DFT results

Compound & Space group & System & Theory & Remark & Result & experiment \\
\hline
LuTaS$_{2}$Se$_{2}$ & No. 6 & - & r²SCAN+D3(BJ) & - & formation energy -1.46 eV per atom & - \\
WMo$_{2}$C$_{3}$ & No. 187 & uniaxial [1-100] strain of +2% & revTPSS & - & density of states within about 0.2 eV of the Fermi level 0.198 states/eV per atom; energy relative to the unstrained cell 7.429 meV/atom; uniaxial stress, positive in tension 11.56 GPa & - \\
InBPAs & No. 156 & +1.6% biaxial strain parallel to (10-10), zero out-of-plane strain & DFT-r2SCAN & - & density of states within about 0.2 eV of the Fermi level 0.035 states/eV per atom & - \\
CuSe & Cmcm & - & PET-OMAD-S (machine-learned potential) & doubtful: it includes the strain energy of another functional's geometry & formation energy -0.12 eV per atom & formation enthalpy -36.8 kJ/mol (β, 298 K) \\
CSi11 & C2 & - & GFN1-xTB (tight binding) & - & volume 19.8 Å³ per atom & - \\
Y2InN3 & P-3m1 & at 15 GPa & DFT-PBEsol & - & volume 12.7 Å³ per atom & - \\
SnGe$_{3}$Se$_{3}$Te & No. 6 & - & rev-vdW-DF2 & - & volume 25.8 Å³ per atom & - \\
Mg$_{2}$GeZnO$_{4}$ & No. 99 & - & DFT-PBE & - & computed smallest direct gap 1.731 eV & - \\
WMoO$_{6}$ & No. 103 & - & DFT-r2SCAN & - & lowest optical phonon at the zone centre (negative if imaginary) -188.3 cm⁻¹ & - \\
InAlN$_{2}$ & No. 166 & +1% biaxial strain parallel to (0001) & CHGNet 0.3.0+D3(BJ) (machine-learned potential) & - & volume 10.6 Å³ per atom & - \\
ZnHgS2 & P3m1 & - & DFT-PBEsol & - & hole mass (harmonic mean over directions) 0.160 m_e & - \\
NbSe2 & - & sheet & DFT-PBEsol & - & computed band gap 0.00 eV & - \\